DFT results

Formula; Space group; Method; Result
CaHo2S4; Pnma; r²SCAN; "stiffness coefficient c11 111 GPa; stiffness coefficient c12 40.3 GPa; stiffness coefficient c13 51.7 GPa; stiffness coefficient c22 147 GPa; stiffness coefficient c23 33.2 GPa; stiffness coefficient c33 112 GPa"
SnHPO4; P21/c, #14; r2SCAN+rVV10; stiffness coefficient c46 1.4 GPa
Ca2RhIrGa; Imm2, #44; r²SCAN; "stiffness coefficient c11 158 GPa; stiffness coefficient c12 51.7 GPa; stiffness coefficient c13 100 GPa; stiffness coefficient c22 124 GPa; stiffness coefficient c23 45.9 GPa; stiffness coefficient c33 190 GPa"
RuSn6Bi2; P-62m, #189; r2SCAN+rVV10; "stiffness coefficient c11 78.1 GPa; stiffness coefficient c12 60.2 GPa; stiffness coefficient c13 47.6 GPa; stiffness coefficient c33 79.5 GPa; stiffness coefficient c44 18.0 GPa"
NbS2F2; P-1, #2; r2SCAN+rVV10; "stiffness coefficient c44 12.4 GPa; stiffness coefficient c55 6.4 GPa; stiffness coefficient c66 72.2 GPa; stiffness coefficient c14 -0.9 GPa; stiffness coefficient c15 1.1 GPa; stiffness coefficient c16 0.2 GPa"
La2Pd4As3P; P-4m2; r²SCAN; "stiffness coefficient c11 172 GPa; stiffness coefficient c12 88.3 GPa; stiffness coefficient c13 94.3 GPa; stiffness coefficient c33 185 GPa; stiffness coefficient c44 47.4 GPa; stiffness coefficient c66 31.9 GPa"
Zr3Ni2AuAl3; P-62m; r²SCAN; "stiffness coefficient c11 224 GPa; stiffness coefficient c12 81.6 GPa; stiffness coefficient c13 120 GPa; stiffness coefficient c33 206 GPa; stiffness coefficient c44 89.5 GPa"
YTe3; Cmcm; r2SCAN+rVV10; "stiffness coefficient c11 104 GPa; stiffness coefficient c12 12.3 GPa; stiffness coefficient c13 70.5 GPa; stiffness coefficient c22 59.5 GPa; stiffness coefficient c23 11.5 GPa; stiffness coefficient c33 107 GPa"
Li3TaO4; C2/m, #12; r²SCAN; "stiffness coefficient c11 163 GPa; stiffness coefficient c12 13.8 GPa; stiffness coefficient c13 53.8 GPa; stiffness coefficient c22 352 GPa; stiffness coefficient c23 54.4 GPa; stiffness coefficient c33 220 GPa"
ordered LaAs0.75P0.25; Cmmm, #65; r2SCAN+rVV10; "stiffness coefficient c44 33.6 GPa; stiffness coefficient c55 71.7 GPa; stiffness coefficient c66 33.6 GPa"
LiTiTe2; P-3m1, #164; r²SCAN; "stiffness coefficient c11 79.0 GPa; stiffness coefficient c12 27.3 GPa; stiffness coefficient c13 21.7 GPa; stiffness coefficient c33 62.6 GPa; stiffness coefficient c44 28.3 GPa; stiffness coefficient c14 1.2 GPa"
LaMnCuP2; I-4m2, #119; r²SCAN; "stiffness coefficient c11 181 GPa; stiffness coefficient c12 44.1 GPa; stiffness coefficient c13 65.7 GPa; stiffness coefficient c33 109 GPa; stiffness coefficient c44 33.6 GPa; stiffness coefficient c66 50.8 GPa"